{"compound": "monoclinic Na3FeF6", "method": "DFT-r2SCAN", "E_form [eV/atom]": -2.89}
{"compound": "Li2PdGa", "space_group": "F-43m, no. 216", "method": "DFT-r2SCAN", "E_form [eV/atom]": -0.54}
{"compound": "Na2Ga2Al2O7", "space_group": "P1, no. 1", "system": "treated as non-magnetic", "method": "r²SCAN+U", "E_form [eV/atom]": -2.56}
{"compound": "K4Ca2Sb2Te", "space_group": "I4/mmm, no. 139", "method": "r²SCAN+rVV10", "E_form [eV/atom]": -1.04}
{"compound": "CsBrCl", "space_group": "I4/mmm, no. 139", "method": "r²SCAN+rVV10", "E_form [eV/atom]": -1.57}
{"compound": "Mg2As2O5", "space_group": "C2/c, no. 15", "method": "DFT-PBE", "E_form [eV/atom]": -1.87}
{"compound": "Mn(SeO3)2", "space_group": "P21/c, no. 14", "method": "r²SCAN+rVV10", "E_form [eV/atom]": -1.24}
{"compound": "NaLiS", "space_group": "P213, no. 198", "method": "r²SCANh", "E_form [eV/atom]": -1.36}
{"compound": "RaBaTi2Se6", "space_group": "P3m1, no. 156", "method": "HSEsol", "E_form [eV/atom]": -1.71}
{"compound": "IrAsSe", "space_group": "P213, no. 198", "method": "DFT-PBE", "E_form [eV/atom]": -0.50}
{"compound": "Cs3Ni2Cl7", "space_group": "Cmmm, no. 65", "method": "r²SCAN+U", "E_form [eV/atom]": -1.68}
{"compound": "RbLi2ScF6", "space_group": "R3m, no. 160", "method": "DFT-r2SCAN", "E_form [eV/atom]": -3.53}
{"compound": "Sc3MgNi2Si4", "space_group": "Cm", "method": "DFT-r2SCAN", "E_form [eV/atom]": -0.74}
{"compound": "KSiB5", "space_group": "P4mm, no. 99", "method": "r²SCAN+rVV10", "E_form [eV/atom]": -0.11}
{"compound": "Li3EuMoN4", "space_group": "P-43m, no. 215", "method": "DFT-r2SCAN", "E_form [eV/atom]": -0.74}
{"compound": "Mn2OF3", "space_group": "Imma, no. 74", "method": "r²SCAN+U", "E_form [eV/atom]": -2.64}
{"compound": "Al3VO6", "space_group": "R3", "method": "DFT-PBE", "E_form [eV/atom]": -2.73}
{"compound": "CdHfS3", "space_group": "R-3, no. 148", "method": "r²SCAN+rVV10", "E_form [eV/atom]": -1.36}
{"compound": "LiBa2AlO4", "space_group": "Cmc21, no. 36", "method": "DFT-PBE", "E_form [eV/atom]": -2.64}
{"compound": "Tl5Mo6Te8", "space_group": "Pm, no. 6", "method": "DFT-r2SCAN", "E_form [eV/atom]": -0.32}
{"compound": "SrSn2As2", "space_group": "R-3m, no. 166", "method": "DFT-r2SCAN", "E_form [eV/atom]": -0.63}
{"compound": "GdZn", "space_group": "Pm-3m, no. 221", "method": "DFT-r2SCAN", "E_form [eV/atom]": -0.35}
{"compound": "Mg6PtO8", "space_group": "Fm-3m", "method": "DFT-r2SCAN", "E_form [eV/atom]": -2.53}
{"compound": "Lu2AsO2", "space_group": "Ibam, no. 72", "method": "DFT-r2SCAN", "E_form [eV/atom]": -2.92}
{"compound": "Rb2TaF6", "space_group": "I4/mmm, no. 139", "method": "r²SCAN+rVV10", "E_form [eV/atom]": -3.24}
{"compound": "Lu7Ir2Te2", "space_group": "Imm2, no. 44", "method": "DFT-r2SCAN", "E_form [eV/atom]": -1.00}
{"compound": "LiBi", "space_group": "P4/mmm, no. 123", "method": "DFT-r2SCAN", "E_form [eV/atom]": -0.41}
{"compound": "NiTi3N4", "space_group": "P21/m", "method": "DFT-r2SCAN", "E_form [eV/atom]": -1.40}
{"compound": "YFePt2", "space_group": "P63/mmc, no. 194", "method": "DFT-r2SCAN", "E_form [eV/atom]": -0.82}
{"compound": "CaLaCuO4", "space_group": "I4mm, no. 107", "system": "treated as non-magnetic", "method": "DFT-r2SCAN", "E_form [eV/atom]": -2.48}
{"compound": "HgNi2O4", "space_group": "I41/a, no. 88", "method": "r²SCAN+U", "E_form [eV/atom]": -0.79}
{"compound": "CaCl2", "space_group": "R-3m, no. 166", "method": "r²SCAN+rVV10", "E_form [eV/atom]": -2.78, "expt.": "CaCl2 (Pnnm): formation enthalpy -795 kJ/mol (standard enthalpy, from Born-Haber cycle data)"}